Task: estimate the HSE06+TS (on r²SCAN+rVV10's structures) result for rhombohedral TaHS2 in R3m (scheme: MBD-FI, parts: layers).
Answer: HSE06 exfoliation energy E_exf with TS dispersion correction 31.2 meV Å⁻²

Q: What does HSE06+TS (on r²SCAN+U+rVV10's structures) give for triclinic Co2TiSi4O12 in P-1 (scheme: MBD-FI, parts: layers)?
A: The HSE06 exfoliation energy E_exf with TS dispersion correction is 22.2 meV Å⁻².